Simulation summary

Calculations on MgCdBe4Te6 (P3m1) with HSEsol yield a theoretical Eg of 2.04 eV.